r2SCAN+rVV10 gives α-PbO2-type TiO2 with 1 Gd for Ti and 1 F for O in 16 formula units (lowest arrangement found, stress-free, space group P1) (remark: not checked against measurements; the α-PbO2-type cell is partly reconstructed; the α-PbO2-type cell's phonons weren't tested) an average bond length dav of Ti of 1.939 Å, an effective co-ordination number of titanium of 5.4, an average bond length dav of Gd of 2.214 Å and an effective co-ordination number of gadolinium of 5.9.
r2SCAN+rVV10 gives rutile TiO2 with 1 Ti replaced by Ga and 1 by P in a supercell of 16 formula units (lowest arrangement found, stress-free, space group P1) (remark: not checked against measurements; the rutile cell can't hold a distortion that may lower it) an average bond length dav of Ti of 1.940 Å, a d_min of Ti bonds of 1.733 Å, an effective co-ordination number of titanium of 5.6, a maximum displacement d_max of Ti from its ideal site of 0.24 Å, an average bond length dav of P of 1.557 Å and a d_min of P bonds of 1.552 Å.
r2SCAN+rVV10 predicts that the α-PbO2 phase of TiO2 with 1 Ga substituting for Ti and 1 Cl for O per 16-formula-unit cell (lowest arrangement found, stress-free, space group P1) (remark: not checked against measurements; the α-PbO2-type cell's phonons weren't tested) has an average bond length dav of Ti of 1.937 Å, an effective co-ordination number of titanium of 5.3, an average bond length dav of Ga of 1.967 Å and an effective co-ordination number of gallium of 5.5.
r2SCAN+rVV10 gives anatase-phase TiO2 in which 2 In and 1 Mo replace Ti atoms in a cell of 16 formula units (lowest arrangement found, stress-free, space group C2) (remark: not checked against measurements) an average bond length dav of Ti of 1.948 Å, an effective co-ordination number of titanium of 5.9, an average bond length dav of In of 2.107 Å, an effective co-ordination number of indium of 5.9, an average bond length dav of Mo of 1.884 Å and an effective co-ordination number of molybdenum of 5.5.